DFT results

AuO₇ScV₂ (C2)
functional: r2SCAN-L
mean atomic volume: 13.7 A^3/atom

TaNb5P6 (Amm2), -1% biaxial strain in the (100) plane
functional: PET-MAD-S 1.6 (machine-learned potential)
mean atomic volume: 15.7 A^3/atom